Calculated properties

| Compound | Symmetry | Case | Theory | Remark | Result |
|---|---|---|---|---|---|
| rutile TaO2 | - | - | vdW-DF3-opt1 | - | density of states within about 0.2 eV of the Fermi energy 0.385 states/eV per atom |
| trigonal Ta2Cr3C2N3 | P3m1 | -2.25% (0001) biaxial strain | WC | - | density of states within about 0.2 eV of the Fermi energy 0.242 states/eV per atom |
| Ta4Mn | I4/m | - | PBEsol | - | density of states within about 0.2 eV of the Fermi energy 0.851 states/eV per atom; G_VRH 65.07 GPa; E_VRH 177.8 GPa; second-order elastic constant C11 298.4 GPa; second-order elastic constant C12 176.0 GPa; second-order elastic constant C13 183.4 GPa |
| tetragonal SiTe2 | I4/mcm | at 3 gigapascals | r2SCAN | - | density of states within about 0.2 eV of the Fermi energy 0.318 states/eV per atom |
| Ta5Ru | C2/m | - | r2SCAN | - | density of states within about 0.2 eV of the Fermi energy 0.671 states/eV per atom |
| bcc Nb | - | - | PBEsol | - | density of states within about 0.2 eV of the Fermi energy 1.521 states/eV per atom; mean Fermi speed 5.629 10⁵ m/s |
| tetragonal VPd6In | P4/mmm | - | TM | - | density of states within about 0.2 eV of the Fermi energy 0.611 states/eV per atom; spin polarization ratio near the Fermi energy 42.29 %; maximum spin magnetic moment on a single atom 0.950 μ_B |
| tetragonal Fe3Co4 | I4/mmm | - | PBEsol | - | density of states within about 0.2 eV of the Fermi energy 0.658 states/eV per atom; spin polarization ratio near the Fermi energy -56.01 %; maximum spin magnetic moment on a single atom 2.689 μ_B |
| alpha-MoB2 | P6/mmm | +3% (11-20) biaxial strain | optB88-vdW | - | density of states within about 0.2 eV of the Fermi energy 0.580 states/eV per atom; mean Fermi speed 5.660 10⁵ m/s; ΔE vs. the undeformed cell 28.76 meV atom⁻¹; mean in-plane stress (negative in compression) 16.28 GPa |
| tetragonal Ti2Fe2RhPdAl2 | P-4m2 | - | v2-sregTM | doubtful | density of states within about 0.2 eV of the Fermi energy 0.369 states/eV per atom; spin polarization ratio near the Fermi energy 73.76 % |
| A15 Ti3Ir | - | uniaxially strained by +2% along [001], zero transverse strain | HSEsol | - | density of states within about 0.2 eV of the Fermi energy 0.787 states/eV per atom; ΔE vs. the undeformed cell 2.929 meV atom⁻¹; uniaxial stress (+ tensile, − compressive) 3.268 GPa |
| monoclinic BiVSe4 | C2/m | constrained to the BiTaSe4 lattice | r2SCAN+D3(BJ) | - | density of states within about 0.2 eV of the Fermi energy 0.658 states/eV per atom; spin polarization ratio near the Fermi energy 27.94 %; maximum spin magnetic moment on a single atom 1.330 μ_B |
| cubic TiPdCuIn | F-43m | - | vdW-DF-cx | - | density of states within about 0.2 eV of the Fermi energy 0.506 states/eV per atom; mean Fermi speed 3.385 10⁵ m/s |
| trigonal LiGaSTe | P3m1 | - | SG4 | - | density of states within about 0.2 eV of the Fermi energy 0.304 states/eV per atom |
| Au6Cu2Zn | Fmmm | - | r2SCAN+rVV10 | - | density of states within about 0.2 eV of the Fermi energy 0.293 states/eV per atom |
| TiMoReS6 | Cm | - | rev-vdW-DF2 | - | density of states within about 0.2 eV of the Fermi energy 0.206 states/eV per atom |